DFT results

cubic Al2RhLi [No. 225], -1% biaxial strain in the (001) plane
functional: PET-OMat-S (machine-learned potential)
E(ε) − E(0): 0.811 meV per atom
mean in-plane stress σ_∥ (positive = tensile): -0.884 GPa